{"compound": "the reaction SiCl2I2* → SiCl2I* + I* on Co/Si-terminated CoSi(100)", "method": "r2SCAN+rVV10//rev-vdW-DF2", "remark": "the same calculation in rev-vdW-DF2 missed its lab check; the slab's lower magnetic state isn't used", "transition-state energy referenced to the vapour-phase reactant [eV]": -1.38}
{"compound": "N2H4* decomposition to NH2NH* + H* over Ru(0001) in the presence of coadsorbed ethylcyclopentadienyl (EtCp) at 1.3 nm⁻²", "system": "1.59 nm² surface supercell", "method": "optB88-vdW//rev-vdW-DF2", "remark": "the same calculation in rev-vdW-DF2 missed its lab check on clean surfaces' barriers; any barrier to entering the layer is left out", "transition-state energy referenced to the vapour-phase reactant [eV]": -0.52}
{"compound": "the reaction HCOOH* → COOH* + H* on Mo(110) precovered with 10.7 O per nm²", "system": "1.12 nm² cell", "method": "optB88-vdW//rev-vdW-DF2", "remark": "the same calculation in rev-vdW-DF2 missed its lab check on clean surfaces' barriers; the layer has a lower arrangement that the search missed; the barrier may be far too high, as the path may not begin at the reactant's lowest pose; counts from the reactant's rearranged layer; the top may be too high, as its layer is in a higher form than the reactant's; any barrier to entering the layer is left out", "transition-state energy referenced to the vapour-phase reactant [eV]": -0.33}
{"compound": "reaction Mo(N(CH3)2)4* → Mo(N(CH3)2)3* + N(CH3)2* on Si-terminated tetragonal MoSi2(112) precovered with 3.6 N(CH3)2 per nm²", "system": "1.65 nm² surface supercell", "method": "RPBE//rev-vdW-DF2", "remark": "DFT didn't follow the whole path", "transition-state energy referenced to the vapour-phase reactant [eV]": 7.11}
{"compound": "reaction Cu(acac)2* → Cu(CH3C(O)CHC(CH2)O)(acac)* + H* on Al-terminated θ-CuAl2(001) precovered with 5.5 CH3 per nm²", "system": "1.83 nm² cell, acac: acetylacetonate", "method": "r2SCAN+rVV10//rev-vdW-DF2", "remark": "the same calculation in rev-vdW-DF2 missed its lab check on clean surfaces' barriers; the surface itself rearranges; the layer rearranges into a higher form than its reference, and a lower one may exist", "transition-state energy referenced to the vapour-phase reactant [eV]": -2.63, "ΔE_TS relative to the clean surface (gas-phase reference for both) [eV]": 0.73}
{"compound": "reaction Ir(MeCp)(chd)* → Ir(chd)* + (MeCp)* on Ir(111) precovered with 5.0 O per nm²", "system": "1.61 nm² cell, chd: 1,3-cyclohexadiene", "method": "optB88-vdW//rev-vdW-DF2", "remark": "the same calculation in rev-vdW-DF2 missed its lab check on clean surfaces' barriers; the barrier may be too high, as the path starts above the reactants' lowest state; any barrier to entering the layer is left out; DFT didn't follow the whole path", "transition-state energy referenced to the vapour-phase reactant [eV]": -0.79}
{"compound": "surface reaction SiH2Cl2_ads → SiH2Cl_ads + Cl_ads on single-crystal Rh(111)", "method": "RPBE//rev-vdW-DF2", "remark": "it probably has a faster way to split; only an estimate, as no saddle converged; a reactant or product has no intact minimum", "transition-state energy referenced to the vapour-phase reactant [eV]": 0.41}
{"compound": "reaction Al(dmap)Cl2* → AlCl2* + dmap* on Al/Ni-terminated NiAl(110)", "system": "dmap: 1-dimethylamino-2-propoxide", "method": "rev-vdW-DF2", "remark": "this method missed its lab check; DFT didn't follow the whole path", "transition-state energy referenced to the vapour-phase reactant [eV]": -0.50}
{"compound": "SiBr2* dissociation into SiBr* and Br* on Si-terminated C54 TiSi2(111) with 17.6 Si adatoms per nm²", "system": "1.36 nm² surface supercell", "method": "rev-vdW-DF2", "remark": "this method missed its lab check on clean surfaces' barriers; the layer has a lower arrangement that the search missed; the barrier may be far too high, as the path may not begin at the reactant's lowest pose; the surface itself rearranges; the layer rearranges into a lower form than its reference; the search may have missed a lower arrangement of the layer", "transition-state energy referenced to the vapour-phase reactant [eV]": -2.45}
{"compound": "loss of the acac ligand from Al(acac)(CH3)2* yielding Al(CH3)2* + acac* on the Al/Ir termination of IrAl(110)", "system": "acac: acetylacetonate", "method": "r2SCAN+rVV10//rev-vdW-DF2", "remark": "the same calculation in rev-vdW-DF2 missed its lab check; the saddle has no imaginary mode on a rigid slab; the barrier may be far too high, as the path may not begin at the reactant's lowest pose; DFT didn't follow the whole path", "transition-state energy referenced to the vapour-phase reactant [eV]": -0.98}